Simulation summary

Crystal & Space group & Functional & Result \\
\hline
MgNb2Co3Bi3 & Cc & hybrid DFT (HSE06) & calculated E$_g$ (direct) 1.39 eV; calculated band gap with SOC 1.33 eV; calculated lowest direct bandgap including spin-orbit interaction 1.33 eV \\
C10H7Cl2NO & P-1 & hybrid DFT (HSE06) & calculated E$_g$ (direct) 3.36 eV; calculated band gap with SOC 3.31 eV \\
InSe$_2$O$_5$F & C222$_1$, #20 & hybrid DFT (HSE06) & calculated E$_g$ (direct) 4.98 eV; calculated band gap with SOC 4.78 eV \\
Ba$_2$EuPuO$_6$ & P2$_1$/c, #14 & DFT (r2SCAN) & calculated E$_g$ (direct) 0.48 eV; calculated band gap with SOC 0.36 eV \\